Formula & Case & Method & Remark & Result \\
\hline
AlCl4 adsorbed on CoAl(110) exposing both Al and Co atoms & - & RPBE//rev-vdW-DF2 & the same calculation in rev-vdW-DF2 missed its lab check; a bond is so stretched that an adsorbate may be little more than its pieces; some starts fell apart, so it may be short-lived & formation energy (against Al(s), HCl(g) and H2(g)) -4.78 eV \\
Ni(CH$_{3}$N(CH$_{3}$)CH$_{2}$C(CH$_{3}$)O)/NiSi$_{2}$(111) (Si-terminated) & - & optB88-vdW//rev-vdW-DF2 & the same calculation in rev-vdW-DF2 missed its lab check & formation energy (against Ni(s), CH4(g), H2O(g), NH3(g) and H2(g)) 2.98 eV \\
N$_{2}$ molecule at an interstitial site in amorphous InGaZnO with an In:Ga:Zn ratio of 1:1:4 & vs. gas-phase N$_{2}$, Fermi level set to the CB edge, site by a void, relaxed structure for q = 0: N$_{2}$ molecule, r(N–Zn) = 2.34 Å at one end, no N–metal bond at the other & HSE06 & a learned potential made the glass; not checked against measurements; without dispersion; one site in one model & formation energy (charge 0) 1.40 eV \\
an O vacancy near the interface of amorphous La2O3 on amorphous HfO2 & 3.5 Å into the amorphous La2O3 from interface 2, at a site bonded to 4 La, Fermi level at the VBM of amorphous La2O3, against O2 molecules & HISS & one site in one model; not checked against measurements & formation energy (charge +1) 2.14 eV \\
interstitial oxygen in amorphous indium gallium zinc oxide (In:Ga:Zn = 2:1:1) & at a site where it rests at charge 0 as a peroxide ion, with O bonded to Zn at 2.09 Å, Zn at 2.13 Å, In at 2.36 Å, and O bonded to Ga at 1.95 Å, Zn at 2.08 Å, In at 2.36 Å, Fermi level at the conduction band minimum, against ½O2 & DD-PBE0 & a learned potential made the glass; not checked against measurements, and a related check on crystals missed; one site in one model; includes a lasting rearrangement of the glass & formation energy (charge -2) -1.80 eV \\
CHCHCHCCHCHC/Rh(211) adsorption system & - & RPBE//rev-vdW-DF2 & the same calculation in rev-vdW-DF2 missed its lab check & formation energy (against CH4(g) and H2(g)) 8.76 eV \\
CH$_{3}$NHC/Ru(10$\bar{1}$1) adsorption system & - & rev-vdW-DF2 & this method missed its lab check & formation energy (against CH4(g), NH3(g) and H2(g)) 0.94 eV \\
Mo(CH2CHCH2)(CO)2 adsorbed on Mo(321) & - & r2SCAN+rVV10//rev-vdW-DF2 & the same calculation in rev-vdW-DF2 missed its lab check & formation energy (against Mo(s), CH4(g), H2O(g) and H2(g)) 2.53 eV \\
Ir(CH3NC(CH2)NCH3)(CO)2 adsorbed on Si-terminated IrSi(011) (axes b < a < c) & - & RPBE//rev-vdW-DF2 & the same calculation in rev-vdW-DF2 missed its lab check & formation energy (against Ir(s), CH4(g), NH3(g), H2O(g) and H2(g)) 8.81 eV \\
AlHI adsorbed on Al-terminated Al3Ti(110) & - & r2SCAN+rVV10//rev-vdW-DF2 & the same calculation in rev-vdW-DF2 missed its lab check & formation energy (against Al(s) and HI(g)) -2.03 eV \\
CH$_{2}$CHCHC/Pt(111) adsorption system & - & optB88-vdW//rev-vdW-DF2 & the same calculation in rev-vdW-DF2 missed its lab check & formation energy (against CH4(g) and H2(g)) 3.54 eV \\
interstitial H near the a-ZrO$_{2}$/a-Al$_{2}$O$_{3}$ interface & 0.6 Å from interface 1 in a-Al$_{2}$O$_{3}$, bonded to 1 O for q = +1 and to 2 Zr for q = -1, E$_{F}$ at the VBM of a-ZrO$_{2}$, relative to H$_{2}$ molecules & HISS & one site in one model; not checked against measurements & formation energy (charge +1) -3.51 eV; formation energy (charge 0) 2.55 eV; formation energy (charge -1) 5.20 eV \\
CH$_{3}$NC(CH$_{3}$)(O)NCH$_{3}$/Ir(111) adsorption system & - & RPBE//rev-vdW-DF2 & the same calculation in rev-vdW-DF2 missed its lab check & formation energy (against CH4(g), NH3(g), H2O(g) and H2(g)) 6.74 eV \\
Zn(dmap) adsorbed on Ni(111) & dmap: 1-dimethylamino-2-propoxide & r2SCAN+rVV10//rev-vdW-DF2 & the same calculation in rev-vdW-DF2 missed its lab check & formation energy (against Zn(s), CH4(g), H2O(g), NH3(g) and H2(g)) 2.99 eV \\
Cp adsorbed on Al/Ni-terminated NiAl(110) precovered with 12.8 Al per nm² & lateral cell area: 0.94 nm² & RPBE//rev-vdW-DF2 & the same calculation in rev-vdW-DF2 missed its lab check on clean surfaces & formation energy (against CH4(g) and H2(g)) 6.17 eV; change in adsorption energy from the clean surface (positive if weaker) -0.93 eV \\
O$_{2}$ molecule at an interstitial site in amorphous InGaZnO with an In:Ga:Zn ratio of 3:1:1 & E$_{F}$ = E$_{CBM}$, with respect to O$_{2}$(g), site bordering a void, geometry at charge 0: spin-triplet O$_{2}$, both O atoms without metal bonds & r2SCAN & a learned potential made the glass; not checked against measurements, and a related check on crystals missed; without dispersion; one site in one model & formation energy (charge -2) 0.31 eV \\
a Si vacancy near the interface of SiO2 on 4H-SiC(11-20) & 0.7 Å into the 4H-SiC from interface 2, at a site bonded to 3 C + 1 O, Fermi level at the VBM of 4H-SiC, against Si & HISS & one site in one model; the defect moves or rebonds away from this site; includes a wider rearrangement of the stack; not converged with the cell's size; not checked against measurements & formation energy (charge +2) 0.16 eV \\
MoF surface species on a Mo$_{5}$Si$_{3}$(110) slab with silicon termination & - & rev-vdW-DF2 & this method missed its lab check & formation energy (against Mo(s), HF(g) and H2(g)) -0.38 eV \\
cyclo[C(CH$_{2}$CH$_{3}$)(SiI)CHCHCHCH]/CsCl-type RuSi(110) (Ru/Si termination) & - & optB88-vdW//rev-vdW-DF2 & the same calculation in rev-vdW-DF2 missed its lab check & formation energy (against CH4(g), SiH4(g), HI(g) and H2(g)) 4.53 eV \\
W(CH$_{3}$NCH$_{2}$)/t-WSi$_{2}$(112) (Si-terminated) & - & RPBE//rev-vdW-DF2 & the same calculation in rev-vdW-DF2 missed its lab check & formation energy (against W(s), CH4(g), NH3(g) and H2(g)) 2.52 eV \\
N on O's site in amorphous InGaZnO4 & at an O site originally bonded to Zn at 1.96 Å, In at 2.03 Å, In at 2.08 Å, Fermi level at the conduction band minimum, against ½N2 and ½O2 & HSE06 (relaxed in HSE06) & a learned potential made the glass; not checked against measurements, and a related check on crystals missed; one site in one model & formation energy (charge +1) 5.81 eV; formation energy (charge 0) 4.39 eV; formation energy (charge -1) 4.22 eV \\
Ti(CH$_{2}$)Cl$_{3}$ adsorbed on Si-terminated TiSi$_{2}$(111) (Strukturbericht C54) & - & rev-vdW-DF2 & this method missed its lab check & formation energy (against Ti(s), CH4(g), HCl(g) and H2(g)) -3.65 eV \\
SiH3 adsorbed on Si/Ti-terminated Ti5Si3(0001) & - & optB88-vdW//rev-vdW-DF2 & the same calculation in rev-vdW-DF2 missed its lab check; the program warned about an electronic state & formation energy (against SiH4(g) and H2(g)) -1.99 eV \\
P2 surface species on a TaSi$_{2}$(10$\bar{1}$2) slab with silicon termination & - & optB88-vdW//rev-vdW-DF2 & the same calculation in rev-vdW-DF2 missed its lab check; the surface itself rearranges & formation energy (against PH3(g) and H2(g)) -2.63 eV \\